Sc2SbSe (Pnma, no. 62)
functional: r2SCAN+SOC
average DOS within approximately ±0.4 eV of the Fermi level: 0.497 states/eV per atom

NbVMo3 (C2/c, no. 15), Ti-on-Mo substitution (next to 7 Mo, 6 Nb and 1 V), 1/18 substitution
functional: r2SCAN+rVV10
average DOS within approximately ±0.4 eV of the Fermi level: 0.698 states/eV per atom

zirconium monosulfide (ZrS) (P4/nmm, no. 129), Mg-on-Zr substitution, 25% Mg-doped
functional: LAK
remark: doubtful: it relaxed to a cell whose proportions differ from the given one's by over 8%
average DOS within approximately ±0.4 eV of the Fermi level: 0.221 states/eV per atom

ScCuGa2 (P4/mmm, no. 123), W-on-Sc substitution, 1/8 substitution
functional: TM
remark: doubtful: it includes the strain energy of another functional's geometry
substitution energy E_sub: 1.47 eV

YPt2Ga (P63/mmc, no. 194)
functional: HSE06 hybrid DFT
computed bandgap: 0.00 eV

Sc3Zn7Ga2 (1 0 0) surface (C2/m, no. 12), film thickness 8.5 Å
functional: HSE06 hybrid DFT
electron work function: 3.70 eV

Na4RuH6 (R-3c), Rh substituting for Ru, 1 in 4
functional: SCAN
remark: doubtful
total spin moment m_s of the cell: 0.407 μ_B
maximum site-projected spin moment: 0.112 μ_B

YOs3B2 (P6/mmm, no. 191), neutral vacancy on the Y sublattice, 36-atom supercell
functional: r2SCAN+SOC
average DOS within approximately ±0.4 eV of the Fermi level: 0.626 states/eV per atom

Hf2FeIr2CoGa2 (P-4m2, no. 115)
functional: r2SCAN meta-GGA
average DOS within approximately ±0.4 eV of the Fermi level: 0.230 states/eV per atom
degree of spin polarisation around E_F: 17.72 %
maximum site-projected spin moment: 1.357 μ_B

Sc8Co6GaGe (I4/mmm, no. 139)
functional: DFT (PBEsol)
net magnetization: 0.10 μB per atom

MnAl6Si2 (10-10) surface (P-62m, no. 189), film thickness 5.9 Å
functional: DFT (PBEsol)
surface energy: 1.11 J m-2

CuNiAl12 (R-3, no. 148)
functional: WC
average DOS within approximately ±0.4 eV of the Fermi level: 0.398 states/eV per atom
alloy formation enthalpy from the R-3 parent compounds NiAl6 and CuAl6: -0.344 meV per atom

ZrRhAs (P-62m)
functional: DFT (PBEsol)
second-order elastic constant C33: 277.9 GPa
second-order elastic constant C44: 97.77 GPa
Poisson's ratio (Hill): 0.316
longitudinal sound speed in the polycrystalline material: 5.699 km/s
S-wave velocity of the polycrystalline material: 2.955 km/s
θ_D^el: 389.1 K

Ag2SiSe3 (Cmc21, no. 36)
functional: DFT (PBEsol)
conduction-band effective mass: 0.09 mₑ

BaCu2Se2 (P-3m1), (11-20) surface, 10.4 Å film
functional: HSE06 hybrid DFT
surface energy: 0.28 J m-2

V2WFe4Ga (Pmmm, no. 47)
functional: DFT (PBEsol)
average DOS within approximately ±0.4 eV of the Fermi level: 1.006 states/eV per atom
degree of spin polarisation around E_F: 39.41 %
Voigt–Reuss–Hill shear modulus: 76.70 GPa
Young's modulus (Voigt–Reuss–Hill average): 208.4 GPa
highest zone-center phonon frequency of the computed cell: 298.4 cm^-1
maximum site-projected spin moment: 1.496 μ_B